| Compound | Symmetry | Case | Theory | Result |
|---|---|---|---|---|
| PtNiF2 | R-3m | - | GGA-PBEsol | average DOS within approximately ±0.2 eV of the Fermi level 0.506 states/eV per atom; average vF 4.005 10⁵ m/s; degree of spin polarisation around EF 1.25 %; second-order elastic constant C11 155.4 GPa; second-order elastic constant C12 64.65 GPa; second-order elastic constant C13 2.02 GPa |
| Al₄Cu₃ | R-3m, no. 166 | (11-20) face, 7.0 Å thick layer | GGA-PBEsol | average DOS within approximately ±0.2 eV of the Fermi level 0.419 states/eV per atom |